Calculated properties

Q: What does MACE-MPA-0 (machine-learned potential) give for In₃Ga₂N₄As (R3m)?
A: The frequency of the lowest Γ-point optical mode (negative values denote imaginary frequencies) is 45.62 cm-1.

Task: estimate the HSE06@PBE result for CaSnZr₂O₆ (P4/mmm).
Answer: calculated minimum vertical band gap 4.046 eV